Calculated properties

According to r2SCAN, orthorhombic PtFeMnTi (Pmmm) (+2.4% uniaxial deformation along [001]) (remark: doubtful) has a magnetic moment per atom of 1.23 Bohr magnetons per atom. According to r2SCAN, trigonal AlGaIn4N6 (P3) (+4.5% [11-20]/[1-100] shear strain) has a computed E_gap of 0.69 eV.